Compound  Symmetry  Case  Theory  Remark  Result
BaCaV2O6  P4/mmm  no spin  PBE  -  electronic density of states near the Fermi level (within about 0.2 eV) 0.351 states/eV per atom; energy relative to the ferromagnetically initialized configuration 8.62 meV per V atom
AuCuSn₈  C222, no. 21  under +4.5% shear between [100] and [001]  r2SCAN  -  electronic density of states near the Fermi level (within about 0.2 eV) 0.412 states/eV per atom; strain-induced change in total energy 4.673 meV/atom; tangential stress 1.290 GPa
ordered Hf₀.₇₅Zr₀.₂₅C  R-3m, no. 166  -  AM05  -  electronic density of states near the Fermi level (within about 0.2 eV) 0.145 states/eV per atom
CdSnSeTe  P3m1, no. 156  in the unit cell of CdZnSeTe  PBEsol  -  electronic density of states near the Fermi level (within about 0.2 eV) 0.209 states/eV per atom; Fermi-surface average of vF 5.459 10⁵ m/s
MoAg  Cmmm  +3% uniaxial strain along [100], other dimensions held  AM05  -  electronic density of states near the Fermi level (within about 0.2 eV) 0.712 states/eV per atom; Fermi-surface average of vF 5.454 10⁵ m/s; strain-induced change in total energy 10.79 meV/atom; uniaxial stress (tension positive) 6.641 GPa
InVP2I2  P-6m2  -0.5% biaxial strain in the (0001) plane  MS2  -  electronic density of states near the Fermi level (within about 0.2 eV) 0.389 states/eV per atom
InCrF4  P-43m  on the lattice of InTiF4  PBEsol  -  electronic density of states near the Fermi level (within about 0.2 eV) 1.027 states/eV per atom; spin polarization near the Fermi level 100 %
TiTaO4  Cmmm  -  r2SCAN  -  electronic density of states near the Fermi level (within about 0.2 eV) 0.445 states/eV per atom; spin polarization near the Fermi level 72.92 %; largest atomic spin magnetic moment 0.523 μB
MnHgSSe  P3m1, no. 156  external pressure of 2 GPa  PBEsol  doubtful  electronic density of states near the Fermi level (within about 0.2 eV) 0.122 states/eV per atom; spin polarization near the Fermi level -7.97 %
HfZrCN  R3m, no. 160  (0001) biaxial strain, ε∥ = -2.25%, ε⊥ = 0  LDA  -  electronic density of states near the Fermi level (within about 0.2 eV) 0.234 states/eV per atom; Fermi-surface average of vF 8.593 10⁵ m/s
NbMoS3Se  -  sheet, -1.5% uniaxial strain along a shortest lattice vector  rev-vdW-DF2  -  electronic density of states near the Fermi level (within about 0.2 eV) 0.496 states/eV per atom
CaAl₂C₂  P2/m, no. 10  -  r2SCAN  -  electronic density of states near the Fermi level (within about 0.2 eV) 0.258 states/eV per atom